DFT results

An O atom (bonded to 1 In and 2 Ga at 1.85 to 2.06 Å) in amorphous InGaZnO4 (a-InGaZnO4) (defect-free, quenched sample 4) was studied in LAK on r²SCAN geometries (remark: such values missed their lab check; a learned potential made the glass), where its electric quadrupole coupling constant C_Q of the O-17 nucleus equals 2.69 MHz.